Calculated properties

At the r2SCAN on HSE06 geometries level, Zr on La's site next to a vacancy of O in hexagonal La2O3 (space group P-3m1) (charge 0, spin 1/2, on the O site with 4 La at a mean 2.39 Å, about Cs symmetry, nucleus: Zr with 4 O at 2.06 to 2.24 Å, part of the defect and with the most spin) (remark: this charge is never the stable one) shows an integrated spin magnetization in the atom's Voronoi volume of 0.084 electrons. At the RPBE//r2SCAN+rVV10 level, the reaction Si2Cl6 → SiCl3* + SiCl3* (dissociative adsorption; SiCl3 = trichlorosilyl) on bare rutile TiO2(110) (lateral cell area of 1.15 nm²) (remark: not checked against measurements; sensitive to the slab's thickness) shows an E_rxn (product vs. separated reactants) of 0.74 eV. At the LDA on PBEsol geometries level, randomly distributed substitutional Mo on Sc sites in Al3 Sc1 (space group Pm-3m) (5.8 defects per 100 lattice sites, i.e. 23% of the Sc sublattice) shows an electronic density of states at the Fermi energy, N(E_F) of 0.41 states/(eV atom). At the r2SCAN+rVV10//rev-vdW-DF2 level, SiH2I2 adsorbed on Si-terminated C54-TiSi2(111) precovered with 3.9 (Cp) per nm² (lateral cell area: 1.82 nm²) (remark: the same calculation in rev-vdW-DF2 missed its lab check on clean surfaces; an adsorbed state may be short-lived; it may split as it lands; the layer has a lower arrangement that the search missed) shows an adsorbate binding energy (negative = attractive) of -0.51 eV. According to PBEsol ΔSCF on r2SCAN+rVV10 geometries, a Si atom (in C3H9Si; bonded to 3 C, and to O of the surface) of reacted SiMe3Cl (split into C3H9Si (on O) and Cl (on Zr)) on clean m-ZrO2(001) (at a coverage of 0.93/nm²) (remark: not checked against measurements; the surface is metastable, as it has a lower form; other products may be lower) has a Si 2p3/2 binding energy shift relative to Si bonded to 3 C and one Cl in gas-phase SiMe3Cl of -0.90 eV. According to PBEsol ΔSCF on r2SCAN+rVV10 geometries, a Zr atom (in C11H24N3Zr; bonded to 3 N and 5 C, and to O of the surface) of reacted ZrCp(NMe2)3 (turned into C11H24N3Zr (with H from the slab, on O)) on Si0.5Ge0.5(100), with OH on each dimer's Si and H on its Ge, on alternate sides of the row (coverage 0.82 per nm²) (remark: its lab check passed, but had no case like this; one random arrangement of the alloy; its calibration, in a metal, may not carry over; other products may be lower; less sure, as electrons probably drifted into a level that the hole pulls down; less sure for a transition metal in a compound) has a Zr 3d5/2 BE (vs. E_vac of the adsorbate-free surface, one-point calibration to experiment) of 184.83 eV. According to LAK on r2SCAN geometries, an O atom (bonded to 1 In and 3 Ga; to 1 In and 2 Ga without the defect; 3.21 Å from the defect) at an O vacancy (charge +2; the missing O was bonded to 3 Ga; nearest metals Ga at 1.6 Å, Ga at 2.4 Å, Ga at 3.1 Å, In at 3.3 Å and Ga at 3.6 Å) in amorphous In-Ga oxide (In:Ga = 1:5) (remark: such values missed their lab check; a learned potential made the glass; includes a lasting rearrangement of the glass) has a ¹⁷O C_Q of 2.45 MHz. At the r2SCAN level, Li at an Ta site in a-Ta4N (average over sites) (remark: not checked against measurements; a learned potential made the glass) shows a substitution energy relative to bulk Li and bulk Ta of 0.85 eV. According to r2SCAN+rVV10//rev-vdW-DF2, the surface reaction HCOOH_ads → HCOO_ads + H_ads on Ru(10-15) with 8.9 × 10¹⁴ cm⁻² of preadsorbed O (lateral cell area: 1.35 nm²) (remark: not checked against measurements; the search may have missed a lower arrangement of the layer) has a ΔE_rxn (species adsorbed separately) of -0.33 eV. At the HSE06 level, a vacancy on an As site with F incorporated, near the interface of Al2O3 on In0.5Ga0.5As(001) with As termination (1.1 Å below the upper Al2O3/As-terminated In0.5Ga0.5As(001) interface (interface 1), in the In0.5Ga0.5As) (remark: one site in one model; a metastable level; this method missed its lab check) shows a +1/0 CTL relative to the In0.5Ga0.5As VBM of 0.29 eV. At the r2SCAN level, InAlP2 (P-4m2) with Zn on 12.5% of the In sites (1.4×10²¹ cm⁻³) (ordered alloy, periodic array of neutral dopants, at the undoped r2SCAN lattice) (remark: not checked against measurements) shows a ⟨Δa/a⟩ expected on full cell relaxation of -0.501 %, a c-axis lattice strain upon cell relaxation of -0.134 %, a relative change in lattice parameter perpendicular to c at zero stress of -0.685 %, a linear lattice dilation per unit dopant density of -3.68 Å3 and a computed lattice-strain component of ΔE_g upon doping of -0.045 eV. According to PBEsol ΔSCF on r2SCAN geometries, a Sn(Cd) center in zinc-blende CdTe (charge 0, atom: Te with 3 Cd at 2.83 Å and 1 Sn at 3.06 Å, 3.1 Å from the defect) (remark: such values missed their lab check, which had only other elements) has a Te 3d core-level shift relative to the perfect crystal of -0.22 eV.